Relaxed structures from a DFT study of W on Si's site at the 90° Shockley partial in Si (Fd-3m)

They can include metastable forms and reference structures, such as a clean host or a free molecule. Learned potentials proposed many of the starting structures, and made any amorphous part.

The defect in the dipole's cell (Si575W, charge -2), relaxed in r2SCAN:
576
Lattice="18.8602 -18.9094 0.0129 21.0645 18.9094 -0.0214 0 0 15.3992" pbc="T T T"
Si 19.63 -16.154 0.028
Si 21.819 -15.355 0.023
Si 15.064 -12.999 0.027
Si 21.731 -12.999 0.015
Si 17.286 -12.205 0.022
Si 23.915 -12.174 0.008
Si 10.553 -9.861 0.024
Si 17.263 -9.837 0.016
Si 19.489 -9.053 0.011
Si 12.788 -9.045 0.005
Si 19.527 -6.691 0.009
Si 8.255 -5.884 0.015
Si 15.073 -5.891 0.006
Si 21.756 -5.903 0.004
Si 28.337 -3.67 0.011
Si 34.771 -3.61 -0.004
Si 8.179 -3.511 0.002
Si 15.173 -3.526 0.003
Si 21.872 -3.543 0.005
Si 30.541 -2.943 0.001
Si 3.666 -2.76 0.026
Si 17.449 -2.752 0.002
Si 24.111 -2.758 0.002
Si 17.75 -0.403 0.009
Si 36.568 -0.416 0.037
Si 26.977 0.26 0
Si 1.061 0.392 0.048
Si 19.994 0.396 -0.004
Si 27.117 2.643 0.004
Si 20.278 2.746 0.005
Si 7.337 2.788 0.001
Si 13.747 2.894 0.01
Si 22.534 3.534 0.014
Si 36.202 3.541 0.016
Si 15.957 3.607 0.001
Si 29.395 5.784 0.049
Si 16.017 5.942 -0.002
Si 22.631 5.895 0.006
Si 18.228 6.712 -0.002
Si 24.88 6.663 0.021
Si 31.62 6.653 0.019
Si 24.898 9.034 0.009
Si 18.243 9.059 -0.002
Si 20.453 9.849 -0.003
Si 27.133 9.822 0.023
Si 13.827 12.124 -0.008
Si 20.411 12.206 -0.005
Si 27.1 12.199 0.006
Si 22.622 12.993 -0.001
Si 22.521 15.352 -0.001
Si 18.07 16.14 -0.007
Si 3.331 -0.402 0.091
Si 34.295 0.336 0.093
Si 7.623 0.425 0.074
Si 33.988 2.712 0.056
Si 29.431 3.373 0.138
Si 13.349 0.613 0.26
Si 30.618 -0.636 0.427
Si 11.135 0.615 1.253
Si 11.719 -3.423 1.807
Si 10.58 2.867 1.756
Si 18.418 -12.99 1.945
Si 25.022 -12.964 1.92
Si 13.913 -12.223 1.95
Si 20.626 -12.201 1.938
Si 13.908 -9.84 1.937
Si 20.598 -9.845 1.933
Si 27.184 -9.826 1.896
Si 29.398 -9.099 1.913
Si 16.143 -9.046 1.942
Si 22.806 -9.046 1.929
Si 29.392 -6.782 1.916
Si 16.177 -6.674 1.941
Si 22.844 -6.698 1.927
Si 9.434 -6.637 1.935
Si 31.591 -6.044 1.931
Si 18.422 -5.9 1.934
Si 25.057 -5.915 1.914
Si 11.686 -5.821 1.872
Si 25.171 -3.569 1.917
Si 18.532 -3.537 1.936
Si 20.784 -2.75 1.924
Si 27.375 -2.783 1.94
Si 33.679 -2.842 1.911
Si 14.059 -2.699 1.907
Si 32.995 -0.572 1.905
Si 21.073 -0.399 1.908
Si 23.353 0.376 1.858
Si 37.665 0.399 1.933
Si 23.66 2.726 1.919
Si 4.069 2.758 1.938
Si 16.975 2.757 1.929
Si 19.204 3.545 1.929
Si 25.968 3.456 1.929
Si 6.222 3.604 1.905
Si 12.714 3.731 1.914
Si 26.016 5.84 1.928
Si 32.753 5.844 1.939
Si 19.303 5.901 1.923
Si 12.736 6.038 1.92
Si 14.95 6.745 1.922
Si 21.53 6.693 1.927
Si 8.339 6.762 1.855
Si 28.273 9.013 1.942
Si 14.947 9.074 1.925
Si 21.556 9.054 1.924
Si 23.783 9.839 1.928
Si 17.146 9.855 1.919
Si 17.099 12.199 1.918
Si 23.75 12.206 1.926
Si 19.293 12.993 1.919
Si 25.974 13.005 1.93
Si 19.186 15.345 1.914
Si 21.375 16.143 1.92
Si 21.046 18.501 1.938
Si 16.309 -16.145 1.955
Si 18.512 -15.348 1.953
Si 9.433 -9.041 1.95
Si 31.55 -3.743 1.95
Si 4.824 -3.537 1.954
Si 7.049 -2.708 1.96
Si 28.114 -0.511 1.995
Si 14.534 -0.371 2.005
Si 4.465 0.41 2.009
Si 16.754 0.402 1.956
Si 30.56 2.371 2.036
Si 32.735 3.459 1.952
Si 28.277 6.611 1.972
Si 6.782 -0.341 2.11
W 30.554 -0.052 2.71
Si 11.234 -0.341 3.463
Si 30.539 -2.517 3.686
Si 26.645 0.311 3.711
Si 34.241 0.37 3.747
Si 9.468 3.682 3.692
Si 23.905 -9.839 3.849
Si 26.106 -9.042 3.827
Si 26.134 -6.706 3.834
Si 12.795 -6.625 3.828
Si 28.348 -5.951 3.834
Si 21.752 -5.905 3.846
Si 21.868 -3.551 3.842
Si 28.459 -3.628 3.817
Si 34.769 -3.586 3.85
Si 24.096 -2.765 3.828
Si 10.656 -2.648 3.755
Si 24.382 -0.418 3.783
Si 36.547 -0.407 3.821
Si 20.29 2.746 3.848
Si 33.988 2.739 3.836
Si 13.69 2.783 3.82
Si 22.546 3.53 3.837
Si 15.907 3.555 3.849
Si 15.995 5.908 3.845
Si 22.643 5.896 3.844
Si 9.451 6.007 3.757
Si 18.212 6.69 3.845
Si 24.893 6.669 3.842
Si 11.644 6.774 3.841
Si 18.233 9.042 3.84
Si 24.916 9.048 3.846
Si 11.638 9.094 3.842
Si 20.443 9.838 3.847
Si 20.402 12.196 3.843
Si 27.144 12.246 3.85
Si 15.998 12.978 3.845
Si 22.611 12.983 3.847
Si 22.504 15.341 3.843
Si 18.073 16.151 3.834
Si 19.64 -16.144 3.877
Si 21.828 -15.341 3.874
Si 15.069 -13 3.869
Si 21.737 -12.988 3.863
Si 17.29 -12.208 3.869
Si 23.931 -12.186 3.854
Si 10.552 -9.866 3.872
Si 17.267 -9.843 3.862
Si 19.491 -9.058 3.857
Si 12.779 -9.022 3.853
Si 19.528 -6.698 3.852
Si 15.058 -5.864 3.864
Si 8.319 -5.804 3.868
Si 15.133 -3.489 3.867
Si 8.305 -3.389 3.857
Si 3.642 -2.768 3.868
Si 17.429 -2.74 3.861
Si 3.316 -0.407 3.878
Si 17.735 -0.392 3.914
Si 1.079 0.403 3.857
Si 13.433 0.426 3.897
Si 20.009 0.394 3.862
Si 27.068 2.647 3.872
Si 7.294 2.891 3.856
Si 29.419 3.317 3.909
Si 36.21 3.542 3.854
Si 29.387 5.761 3.907
Si 31.61 6.647 3.862
Si 13.848 9.841 3.854
Si 27.155 9.852 3.856
Si 13.815 12.17 3.863
Si 7.697 0.6 4.126
Si 29.58 -0.247 4.871
Si 9.902 0.605 5.125
Si 10.446 2.849 5.624
Si 27.202 -9.818 5.745
Si 31.499 -3.501 5.668
Si 11.709 -3.432 5.741
Si 27.324 -2.916 5.738
Si 27.465 -0.603 5.689
Si 23.344 0.391 5.732
Si 37.682 0.401 5.736
Si 12.662 3.582 5.747
Si 8.359 6.756 5.705
Si 16.298 -16.148 5.802
Si 18.505 -15.355 5.804
Si 18.414 -12.996 5.796
Si 25.026 -12.942 5.792
Si 13.942 -12.197 5.794
Si 20.622 -12.207 5.79
Si 20.59 -9.852 5.784
Si 13.918 -9.823 5.777
Si 22.798 -9.06 5.773
Si 9.428 -9.046 5.795
Si 16.153 -9.042 5.784
Si 29.405 -9.044 5.773
Si 16.185 -6.675 5.778
Si 22.822 -6.716 5.772
Si 29.405 -6.717 5.768
Si 9.431 -6.645 5.791
Si 18.43 -5.902 5.776
Si 25.031 -5.946 5.758
Si 31.569 -5.865 5.755
Si 11.679 -5.829 5.766
Si 4.808 -3.554 5.784
Si 25.109 -3.615 5.758
Si 18.543 -3.543 5.773
Si 20.795 -2.751 5.766
Si 33.681 -2.772 5.77
Si 7.018 -2.709 5.774
Si 14.02 -2.694 5.816
Si 21.095 -0.402 5.77
Si 33.391 -0.412 5.762
Si 4.305 0.406 5.829
Si 16.6 0.407 5.838
Si 16.965 2.749 5.774
Si 23.631 2.743 5.768
Si 4.076 2.773 5.787
Si 19.202 3.537 5.769
Si 25.912 3.501 5.753
Si 32.866 3.526 5.803
Si 6.234 3.631 5.799
Si 12.706 5.928 5.75
Si 19.303 5.897 5.768
Si 25.994 5.873 5.774
Si 32.786 5.894 5.783
Si 28.25 6.644 5.789
Si 14.917 6.702 5.768
Si 21.533 6.683 5.768
Si 14.931 9.044 5.77
Si 21.556 9.045 5.768
Si 28.262 9.033 5.786
Si 17.14 9.825 5.763
Si 23.784 9.827 5.771
Si 17.104 12.169 5.754
Si 23.745 12.194 5.768
Si 19.293 12.99 5.765
Si 25.966 12.991 5.772
Si 19.191 15.349 5.759
Si 21.384 16.145 5.768
Si 21.086 18.51 5.762
Si 6.517 -0.374 5.886
Si 14.274 -0.333 5.942
Si 30.644 2.703 5.912
Si 31.236 0.419 6.323
Si 9.807 -0.373 7.313
Si 10.404 -2.681 7.598
Si 26.637 0.369 7.645
Si 9.465 3.676 7.582
Si 9.444 6 7.63
Si 19.638 -16.149 7.729
Si 21.826 -15.349 7.724
Si 15.07 -12.993 7.724
Si 21.739 -12.991 7.715
Si 17.291 -12.201 7.722
Si 23.924 -12.161 7.708
Si 10.547 -9.864 7.724
Si 17.263 -9.835 7.715
Si 23.903 -9.819 7.701
Si 19.488 -9.052 7.709
Si 12.783 -9.049 7.703
Si 26.11 -9.034 7.672
Si 12.814 -6.664 7.678
Si 19.521 -6.692 7.707
Si 26.134 -6.694 7.683
Si 8.254 -5.883 7.714
Si 15.071 -5.893 7.705
Si 21.749 -5.904 7.698
Si 28.346 -5.921 7.696
Si 28.398 -3.574 7.71
Si 34.788 -3.621 7.667
Si 8.178 -3.51 7.702
Si 15.173 -3.527 7.702
Si 21.858 -3.546 7.699
Si 3.666 -2.76 7.724
Si 17.449 -2.755 7.698
Si 24.093 -2.76 7.683
Si 17.756 -0.406 7.703
Si 24.373 -0.405 7.674
Si 36.699 -0.405 7.691
Si 1.069 0.396 7.748
Si 20.001 0.394 7.682
Si 34.485 0.372 7.662
Si 20.277 2.745 7.697
Si 27.013 2.713 7.685
Si 34.011 2.714 7.734
Si 7.338 2.791 7.7
Si 13.752 2.892 7.708
Si 22.53 3.534 7.695
Si 15.963 3.603 7.697
Si 36.221 3.551 7.721
Si 29.354 5.838 7.728
Si 16.021 5.94 7.691
Si 22.63 5.894 7.699
Si 31.607 6.644 7.709
Si 11.649 6.746 7.667
Si 18.233 6.71 7.694
Si 24.877 6.664 7.702
Si 24.896 9.035 7.702
Si 11.644 9.07 7.665
Si 18.246 9.058 7.692
Si 20.457 9.846 7.694
Si 27.131 9.823 7.712
Si 13.837 9.868 7.675
Si 13.797 12.216 7.668
Si 20.413 12.204 7.69
Si 27.098 12.2 7.703
Si 16.007 12.954 7.671
Si 22.623 12.99 7.696
Si 22.521 15.351 7.695
Si 18.087 16.14 7.686
Si 30.611 -2.821 7.751
Si 3.335 -0.4 7.79
Si 7.62 0.427 7.776
Si 29.331 3.447 7.754
Si 13.357 0.61 7.959
Si 31.151 -0.617 8.441
Si 11.14 0.615 8.95
Si 33.336 -0.606 9.446
Si 11.72 -3.422 9.507
Si 10.583 2.867 9.452
Si 18.42 -12.989 9.644
Si 25.023 -12.963 9.618
Si 13.893 -12.255 9.647
Si 20.627 -12.2 9.638
Si 13.891 -9.862 9.636
Si 20.597 -9.843 9.631
Si 27.187 -9.824 9.592
Si 16.131 -9.062 9.641
Si 29.405 -9.099 9.604
Si 9.43 -9.039 9.65
Si 22.805 -9.045 9.627
Si 29.398 -6.78 9.603
Si 16.167 -6.685 9.641
Si 22.834 -6.694 9.623
Si 9.433 -6.634 9.635
Si 18.414 -5.907 9.634
Si 25.049 -5.913 9.609
Si 11.686 -5.821 9.572
Si 25.135 -3.561 9.613
Si 18.522 -3.543 9.636
Si 33.744 -2.903 9.624
Si 20.773 -2.754 9.624
Si 27.35 -2.794 9.635
Si 14.062 -2.699 9.607
Si 21.028 -0.4 9.628
Si 27.574 -0.434 9.608
Si 23.281 0.394 9.599
Si 37.686 0.401 9.645
Si 23.621 2.742 9.626
Si 4.07 2.758 9.639
Si 16.982 2.753 9.627
Si 32.726 3.383 9.649
Si 19.212 3.542 9.63
Si 25.914 3.498 9.636
Si 6.223 3.604 9.605
Si 12.718 3.73 9.61
Si 32.716 5.801 9.633
Si 19.307 5.899 9.622
Si 25.989 5.872 9.635
Si 12.739 6.036 9.613
Si 14.951 6.749 9.606
Si 21.535 6.688 9.628
Si 8.341 6.763 9.552
Si 28.264 9.035 9.644
Si 14.947 9.081 9.597
Si 21.557 9.051 9.624
Si 23.785 9.835 9.629
Si 17.15 9.852 9.614
Si 17.104 12.195 9.611
Si 23.749 12.204 9.626
Si 19.298 12.99 9.616
Si 25.973 13.003 9.63
Si 19.193 15.342 9.613
Si 21.381 16.141 9.62
Si 21.06 18.501 9.644
Si 16.318 -16.145 9.658
Si 18.519 -15.347 9.655
Si 31.591 -6.016 9.664
Si 31.567 -3.695 9.685
Si 4.822 -3.538 9.654
Si 7.047 -2.707 9.659
Si 14.543 -0.372 9.707
Si 4.457 0.409 9.716
Si 16.768 0.399 9.657
Si 30.371 2.657 9.735
Si 28.25 6.64 9.667
Si 6.776 -0.342 9.812
Si 29.761 0.355 10.001
Si 11.236 -0.34 11.16
Si 9.469 3.677 11.388
Si 23.888 -9.858 11.548
Si 26.087 -9.078 11.525
Si 26.088 -6.751 11.533
Si 12.793 -6.629 11.528
Si 28.303 -6.053 11.525
Si 21.745 -5.907 11.548
Si 28.319 -3.746 11.535
Si 21.851 -3.551 11.546
Si 24.076 -2.763 11.539
Si 10.657 -2.646 11.454
Si 24.3 -0.407 11.539
Si 36.544 -0.416 11.525
Si 34.236 0.331 11.465
Si 26.52 0.359 11.522
Si 13.692 2.784 11.518
Si 15.911 3.554 11.542
Si 15.997 5.907 11.533
Si 9.451 6.001 11.453
Si 18.214 6.689 11.544
Si 11.645 6.764 11.535
Si 18.234 9.041 11.539
Si 11.639 9.081 11.533
Si 13.859 9.801 11.54
Si 20.444 9.837 11.547
Si 20.402 12.195 11.544
Si 22.611 12.982 11.548
Si 22.503 15.34 11.547
Si 18.091 16.144 11.541
Si 19.636 -16.151 11.582
Si 21.824 -15.349 11.576
Si 15.059 -13.013 11.568
Si 21.729 -12.998 11.563
Si 17.283 -12.216 11.567
Si 23.922 -12.201 11.553
Si 10.546 -9.87 11.571
Si 17.261 -9.85 11.561
Si 19.486 -9.062 11.556
Si 12.775 -9.03 11.553
Si 19.521 -6.701 11.553
Si 15.056 -5.868 11.565
Si 8.318 -5.802 11.568
Si 34.8 -3.614 11.58
Si 15.132 -3.491 11.569
Si 8.304 -3.387 11.557
Si 30.457 -2.889 11.619
Si 3.641 -2.769 11.571
Si 17.428 -2.742 11.566
Si 3.304 -0.41 11.588
Si 17.735 -0.392 11.63
Si 1.06 0.395 11.58
Si 13.436 0.427 11.595
Si 20.01 0.394 11.597
Si 20.288 2.747 11.56
Si 26.991 2.693 11.591
Si 33.976 2.703 11.554
Si 7.294 2.888 11.555
Si 22.544 3.533 11.564
Si 36.2 3.529 11.551
Si 29.353 5.829 11.621
Si 22.64 5.898 11.556
Si 31.608 6.635 11.568
Si 24.889 6.673 11.566
Si 24.913 9.052 11.556
Si 27.152 9.855 11.567
Si 13.84 12.119 11.551
Si 27.142 12.249 11.553
Si 16.012 12.953 11.552
Si 29.321 3.436 11.683
Si 7.696 0.597 11.826
Si 29.866 -0.651 12.144
Si 9.904 0.604 12.822
Si 27.711 -0.635 13.261
Si 10.446 2.848 13.323
Si 27.19 -9.842 13.444
Si 11.709 -3.432 13.44
Si 12.661 3.581 13.446
Si 12.705 5.926 13.449
Si 8.354 6.737 13.403
Si 16.282 -16.159 13.506
Si 18.493 -15.364 13.502
Si 18.406 -13.003 13.496
Si 25.019 -12.953 13.491
Si 13.936 -12.208 13.493
Si 20.615 -12.214 13.489
Si 20.584 -9.858 13.484
Si 13.915 -9.83 13.477
Si 22.792 -9.067 13.473
Si 29.398 -9.084 13.468
Si 9.43 -9.046 13.498
Si 16.15 -9.047 13.484
Si 29.389 -6.768 13.469
Si 16.185 -6.679 13.479
Si 22.815 -6.72 13.472
Si 9.431 -6.645 13.489
Si 25.023 -5.954 13.46
Si 31.598 -6.038 13.476
Si 18.43 -5.904 13.479
Si 11.68 -5.829 13.466
Si 31.558 -3.724 13.478
Si 4.808 -3.554 13.486
Si 25.086 -3.618 13.465
Si 18.543 -3.544 13.478
Si 27.296 -2.924 13.452
Si 20.796 -2.751 13.48
Si 33.672 -2.802 13.479
Si 7.018 -2.71 13.474
Si 14.019 -2.692 13.516
Si 21.11 -0.403 13.51
Si 33.358 -0.441 13.497
Si 4.305 0.402 13.531
Si 16.592 0.411 13.545
Si 23.373 0.384 13.523
Si 37.611 0.382 13.482
Si 23.638 2.739 13.498
Si 4.073 2.767 13.487
Si 16.961 2.755 13.477
Si 19.199 3.54 13.477
Si 25.922 3.494 13.528
Si 32.848 3.501 13.509
Si 6.231 3.623 13.499
Si 19.3 5.899 13.472
Si 25.995 5.868 13.5
Si 32.78 5.878 13.49
Si 28.251 6.644 13.541
Si 14.922 6.683 13.462
Si 21.53 6.686 13.478
Si 14.94 9.017 13.463
Si 21.554 9.047 13.473
Si 28.263 9.035 13.499
Si 17.141 9.819 13.466
Si 23.781 9.829 13.479
Si 17.107 12.163 13.47
Si 23.743 12.196 13.472
Si 19.293 12.99 13.469
Si 25.965 12.991 13.476
Si 19.195 15.349 13.472
Si 21.384 16.145 13.475
Si 21.043 18.504 13.484
Si 6.516 -0.376 13.587
Si 14.269 -0.331 13.644
Si 30.617 2.689 13.584
Si 31.145 0.365 13.76
Si 9.809 -0.374 15.01
Si 10.404 -2.681 15.298
Si 9.463 3.672 15.283
Si 9.441 5.994 15.332
Si 23.89 -9.836 15.401
Si 26.095 -9.063 15.371
Si 12.816 -6.662 15.377
Si 26.108 -6.731 15.383
Si 28.318 -5.992 15.393
Si 24.575 -0.43 15.388
Si 11.645 6.738 15.37
Si 11.64 9.06 15.373
Si 13.854 9.803 15.382
Si 16.001 12.957 15.38
